Simulation summary

C14H4Te12 [P-1, no. 2] (P = 1.5 GPa) was studied in LDA, where its mean density of states in a window of roughly ±0.4 eV centred on E_F equals 0.111 states/eV per atom.